| crystal | space group | theory | calculated Eg [eV] |
|---|---|---|---|
| CuBeInS3 | #169 | HSE | 2.26 |
| In2WO6 | #18 | HSE | 4.10 |